TiMoCo6 [P-6m2] by r2SCAN → atomic volume 11.1 A^3/atom
Mg3ZnO4 [I4/mmm], (001) biaxial strain, ε = +1.2% by PBEsol → elastic stiffness coefficient c33 294.1 GPa, elastic stiffness coefficient c44 127.2 GPa, energy difference ΔE with respect to the unstrained lattice 2.105 meV atom⁻¹, ⟨σ∥⟩ (tension positive) 3.373 GPa, Poisson's ratio (Hill) 0.226, longitudinal wave speed cL in a polycrystal 8.193 km/s
WTiC2 [Pmm2] by r2SCAN → Poisson's ratio (Hill) 0.295, longitudinal wave speed cL in a polycrystal 6.802 km/s, transverse elastic wave velocity in the polycrystal 3.666 km/s, θD from elastic constants 554.5 K
CuAu-ordered GaAlAs2 [P-4m2] by PBEsol (remark: without LO-TO splitting) → ω_max(Γ) 367 cm⁻¹